Calculated properties

Compound, Case, Theory, Remark, C_Q(¹¹⁵In) [MHz]
amorphous InGaZnO4 (cooled at 3 K/ps), "In atom (bonded to 6 O; 3.89 Å from the defect) at interstitial H (charge -1; as H on metal; nearest metals Zn at 1.5 Å, Ga at 2.5 Å, Ga at 2.7 Å, In at 2.9 Å and Ga at 3.0 Å)", LAK on r2SCAN geometries, "such values missed their lab check, which had only other elements; a learned potential made the glass; usually not the lowest form at this charge; includes a lasting rearrangement of the glass", 205